Computed values

Q: What does ωB97X-D3(BJ) give for the gas-phase ligand exchange VOCl3 + SiH2Cl2 → VH(O)Cl2 + SiHCl3?
A: The reacting V-Cl bond length in reactant 1 is 2.12 Å, the MBO(V–Cl) for the reacting bond in the first reactant is 1.12, the Hirshfeld partial charge on the V atom of the first reactant is 0.45 e, the bond distance d(Si–H) (reactant 2, reacting bond) is 1.47 Å, the second-reactant Mayer bond order for the Si–H bond that undergoes reaction is 0.94 and the q_Hirshfeld(Si) in reactant 2 is 0.35 e.

Task: estimate the ωB97X-D3(BJ) result for VCl4 + Si2H6 → VHCl3 + SiH3SiH2Cl (gas-phase ligand exchange).
Answer: reacting V-Cl bond length in reactant 1 2.12 Å, MBO(V–Cl) for the reacting bond in the first reactant 1.20, Hirshfeld partial charge on the V atom of the first reactant 0.34 e, bond distance d(Si–H) (reactant 2, reacting bond) 1.49 Å, second-reactant Mayer bond order for the Si–H bond that undergoes reaction 0.95 and partial atomic charge (Hirshfeld) on the reacting silicon of the second reactant 0.2 e